Compound	Symmetry	Method	Plasma frequency [eV]	Rms Fermi velocity [×10⁵ m/s]	Resistivity times mean free path [×10⁻¹⁶ Ω m²]	Lowest plasma frequency [eV]	Highest plasma frequency [eV]	Resistivity times mean free path along best axis [×10⁻¹⁶ Ω m²]
monoclinic La6Sb3Se2S	C2/m	r²SCAN+rVV10	3.25	5.37	26.0	3.09	3.51	22.4